Computed values

PET-MAD-S 1.6 (machine-learned potential) predicts that Mo2P3 [P-6m2, No. 187] (+2.25% biaxial strain in the (0001) plane) has an elastic strain energy of 14.23 meV/atom and a direction-averaged in-plane stress σ_ip (positive for tension) of 6.506 GPa. DFT-r2SCAN predicts that ordered ZnS0.8Te0.2 [P3m1, No. 156] (-3% uniaxial strain along [1-100], other dimensions held) has an elastic strain energy of 7.139 meV/atom and a longitudinal stress in uniaxial tension (+) or compression (−) of -3.645 GPa. r2SCAN+D3(BJ)-ATM predicts that ordered CdSe0.2Te0.8 [R3m, No. 160] (-3% biaxial strain in the (0001) plane) has an elastic strain energy of 14.45 meV/atom and a direction-averaged in-plane stress σ_ip (positive for tension) of -2.350 GPa. MACE-MPA-0 (machine-learned potential) predicts that NbRuSb half-Heusler (-2.4% biaxial strain in the (001) plane) has an elastic strain energy of 27.16 meV/atom and a direction-averaged in-plane stress σ_ip (positive for tension) of -9.353 GPa. DFT-PBEsol gives Rb3TeF [Pm-3m] (+3% biaxial strain in the (001) plane) an elastic strain energy of 7.119 meV/atom and a direction-averaged in-plane stress σ_ip (positive for tension) of 1.178 GPa. MACE-MPA-0 (machine-learned potential) gives A15 Nb3Rh (-2% biaxial strain in the (111) plane) an elastic strain energy of 11.76 meV/atom and a direction-averaged in-plane stress σ_ip (positive for tension) of -5.429 GPa. DFT-PBEsol gives ZnTe [P6422] (+2.25% uniaxial strain along [0001], other dimensions held) an elastic strain energy of 3.668 meV/atom and a longitudinal stress in uniaxial tension (+) or compression (−) of 2.051 GPa. DFT-r2SCAN gives B2S3 (boron sulfide) [Cmc21, No. 36] (+1% uniaxial strain along [100], other dimensions held) an elastic strain energy of 0.798 meV/atom and a longitudinal stress in uniaxial tension (+) or compression (−) of 1.759 GPa.